Formula & Symmetry & Case & Functional & Result \\
\hline
La4Cu2O & I4/mmm, no. 139 & - & DFT (PBEsol) & density of states N(E) averaged over approximately E_F ± 0.4 eV 0.829 states/eV per atom \\
TiMo3S7Se & Pm, no. 6 & neutral vacant sulfur site (site 7 of 7), supercell of 24 atoms & rVV10 & density of states N(E) averaged over approximately E_F ± 0.4 eV 0.447 states/eV per atom \\
LaY2Ni2Au2 & P-1 & - & hybrid DFT (HSE06) & density of states N(E) averaged over approximately E_F ± 0.4 eV 0.526 states/eV per atom; formation energy referenced to the C2/m phases of La3Ni2Au2 and Y3Ni2Au2 14.82 meV/atom \\
In & P63/m, no. 176 & - & HSEsol & density of states N(E) averaged over approximately E_F ± 0.4 eV 0.425 states/eV per atom \\
Ba2Au5As3 & C222, no. 21 & lead on the gold site (site 4 of 4), site fraction 1/15 & DFT (r2SCAN) & density of states N(E) averaged over approximately E_F ± 0.4 eV 0.344 states/eV per atom \\
Sr4Zn & I4/mmm, no. 139 & neutral zinc self-interstitial, supercell of 25 atoms & SG4 & density of states N(E) averaged over approximately E_F ± 0.4 eV 1.088 states/eV per atom \\
Co2NiAg & I4/mmm, no. 139 & - & DFT (r2SCAN) & density of states N(E) averaged over approximately E_F ± 0.4 eV 0.861 states/eV per atom; spin polarisation in the vicinity of the Fermi level -69.43 %; largest atomic spin magnetic moment 2.029 μ_B \\
Hf2ZrNbN4 & Pmm2, no. 25 & tantalum on the niobium site, site fraction 1/4 & r2SCAN+SOC & density of states N(E) averaged over approximately E_F ± 0.4 eV 0.316 states/eV per atom \\